Co2Ir6RhTi3 in P2/m | PET-OMat-S (machine-learned potential) | vt (polycrystal) 3.064 km s⁻¹ | Debye temperature from elastic wave velocities 422.0 K
Mn2NbZr in P4/mmm | PBEsol+SOC | density of states N(E) averaged over approximately EF ± 0.2 eV 0.796 states/eV per atom | highest spin moment of any atom 0.317 μ_B | magnitude of the largest atomic orbital magnetic moment 0.007 μ_B